First-principles data

In3SbS6 (#11), hafnium-on-antimony substitution, 1 in 4 by r2SCAN → substitution energy -3.19 eV
Sn2RhLa (#166), palladium-on-rhodium substitution, 1 in 8 by r²SCAN+rVV10 → substitution energy -0.21 eV
MoTiC (#160), sulfur-on-carbon substitution (site 2 of 2), 1 in 8 by r²SCAN+SOC → substitution energy 0.65 eV
cubic AlPt3, silicon-on-aluminum substitution, 1 in 8 by HSE06 → substitution energy 1.34 eV
AgPd6Sb (#123), lithium-on-silver substitution, 1 in 4 by PET-OMat-S (machine-learned potential) → substitution energy -0.89 eV
Au11PtSr (#2), copper-on-gold substitution (next to 11 Au, 1 Pt and 1 Sr), 1 in 22 by PET-OMat-S (machine-learned potential) → substitution energy 0.15 eV
Al2Pd (#62), cadmium-on-aluminum substitution (10-fold site), 1 in 16 by r2SCAN → substitution energy 0.46 eV
Hf5Te4 (#87), chlorine-on-tellurium substitution, 1 in 12 by r2SCAN → substitution energy 0.55 eV
AlInScN3 (#10), tin-on-aluminum substitution, 1 in 4 by HSE06 (remark: doubtful: it includes the strain energy of another functional's geometry) → substitution energy 4.10 eV
Al8Ga2V (#2), zinc-on-gallium substitution, 1 in 6 by r2SCAN → substitution energy -0.03 eV
D022 TaPd3 (I4/mmm), Ag substituting for Ta, 1 in 9 by PBEsol → substitution energy 1.77 eV
Zn4S2SeTe (#156), bromine-on-tellurium substitution (site 1 of 2), 1 in 8 by PBEsol → substitution energy 0.26 eV
MgCd7S8 (P3m1), Ag substituting for Cd (site 2 of 3), 1 in 14 by r2SCAN → substitution energy 2.30 eV
CuInTe2 (I-42d), Pb substituting for In, 1 in 8 by PET-OMat-S (machine-learned potential) → substitution energy 0.73 eV
GaNi2Sc3 (#123), manganese-on-nickel substitution, 1 in 8 by HSE06 → substitution energy 2.36 eV
orthorhombic PtSi (#62), palladium-on-silicon substitution, 1 in 16 by MS0 (remark: doubtful: it includes the strain energy of another functional's geometry) → substitution energy -0.09 eV
Ag3SiF7 (#8), gallium-on-silicon substitution, 1 in 4 by PBEsol → substitution energy 4.10 eV
zircon-type HfSiO4, lead-on-hafnium substitution, 1 in 6 by r2SCAN (remark: doubtful) → substitution energy 9.74 eV
Mo4C3Si (Pmm2), In substituting for Si, 1 in 4 by HSE06 → substitution energy 4.89 eV
TiMoMn4 (F-43m), Nb substituting for Ti, 1 in 4 by SCAN (remark: doubtful: it includes the strain energy of another functional's geometry) → substitution energy 0.45 eV
Ge4Si3 (#44), indium-on-silicon substitution (site 6 of 6), 1 in 12 by PBEsol → substitution energy 0.78 eV
Ag2CO3 (#174), silicon-on-carbon substitution (site 1 of 3), 1 in 6 by r²SCAN+D3(BJ)-ATM (remark: doubtful: it includes the strain energy of another functional's geometry) → substitution energy -2.10 eV
In2Pt3 (#194), hafnium-on-indium substitution (site 2 of 3), 1 in 16 by r2SCAN → substitution energy -1.07 eV
Zn7Pt (#225), gallium-on-platinum substitution, 1 in 4 by HSE06 → substitution energy 2.11 eV